First-principles data

- InGaZnO4 (P2/m), vacancy of O, with its cations ordered, in its lowest form at each charge: DD-r²SCAN (remark: not checked against measurements) lowest principal value of the elastic dipole (positive if it expands the crystal) (charge +2, Fermi level at the valence band top) 0.7 eV, middle principal value of the elastic dipole (positive if it expands the crystal) (charge +2, Fermi level at the valence band top) 6.6 eV, highest principal value of the elastic dipole (positive if it expands the crystal) (charge +2, Fermi level at the valence band top) 13.8 eV
- ZrSiO4 (I41/amd), F on O's site, in its lowest form at each charge: HSE06 (remark: not checked against measurements) lowest principal value of the elastic dipole (positive if it expands the crystal) (charge +1, Fermi level at the valence band top) -1.3 eV, middle principal value of the elastic dipole (positive if it expands the crystal) (charge +1, Fermi level at the valence band top) 1.5 eV, highest principal value of the elastic dipole (positive if it expands the crystal) (charge +1, Fermi level at the valence band top) 5.0 eV